Calculated properties

With r²SCAN, we obtain for the Cu Σ11(113) GB (2× supercell) with S substituted at its most open site a segregation energy per defect of -0.26 eV, a grain boundary energy of 0.16 J m⁻², an excess volume V<sub>ex</sub> of 0.894 Å and an area-specific resistance (ASR) of 0.688 fΩ m².

With PET-MAD (a learned potential), we obtain for a (11-21) GB in Ru with S occupying interstitial sites 1 and 2 and substituting for Ru at both the expanded and compressed sites a segregation energy per defect of -1.01 eV and an excess volume V<sub>ex</sub> of 2.85 Å.

Calculations on a Σ11(113) Rh GB with O inserted interstitially at position 1 with HSE06 (VASP, on a learned potential's structure, coarse mesh) yield a segregation energy per defect of -0.58 eV and a grain boundary energy of -0.2 J m⁻².

Calculations on the Ru (11-21) grain boundary with O at interstitial site 3 with r²SCAN yield a segregation energy per defect of -0.87 eV, a grain boundary energy of 0.36 J m⁻², an excess volume V<sub>ex</sub> of 0.446 Å and an area-specific resistance (ASR) of 0.761 fΩ m².

With r2SCAN (VASP, on a learned potential's structure, cutoff ev: 450, mesh ang: 32, semicore: True), we obtain for a Σ3(111) molybdenum grain boundary containing a compressed-site vacancy a segregation energy per defect of -3.15 eV and a grain boundary energy of 2.00 J m⁻².

Calculations on a Σ11(332) Cu GB with O inserted interstitially at position 1 with PET-MAD (a learned potential) yield a segregation energy per defect of -0.93 eV, a grain boundary energy of 0.27 J m⁻² and an excess volume V<sub>ex</sub> of 0.321 Å.

With r²SCAN, we obtain for a Σ5 twist (100) grain boundary in Mo, second form, with S in hole 2 a segregation energy per defect of -2.78 eV, a grain boundary energy of 1.68 J m⁻², an excess volume V<sub>ex</sub> of 0.561 Å and an area-specific resistance (ASR) of 1.354 fΩ m².

With r2SCAN (VASP, on a learned potential's structure, cutoff ev: 450, mesh ang: 32, semicore: True), we obtain for a Mo Σ3(112) grain boundary with C at interstitial site 2 (3-fold supercell) a segregation energy per defect of -1.53 eV and a grain boundary energy of 0.0300 J m⁻².

With PET-MAD (a learned potential), we obtain for a Σ9(221) boundary in copper with carbon occupying interstice 3 in a simulation cell 3 times the base size a segregation energy per defect of -0.49 eV and an excess volume V<sub>ex</sub> of 0.302 Å.

With LDA (VASP, on a learned potential's structure, mesh ang: 32), we obtain for the Σ5(310) grain boundary of Mo doped interstitially with O at site 3 a segregation energy per defect of -2.24 eV and a grain boundary energy of -0.53 J m⁻².

Calculations on a Σ27(115) grain boundary in Cu with one vacancy at the loose site and one at the tight site with r2SCAN (VASP, on a learned potential's structure, cutoff ev: 450, mesh ang: 32) yield a segregation energy per defect of -1.17 eV and a grain boundary energy of 0.815 J m⁻².

With r2SCAN (our DFT code, on a learned potential's structure, mesh ang: 32), we obtain for the Ru (11-23) grain boundary with C at interstitial site 2 a segregation energy per defect of -1.26 eV.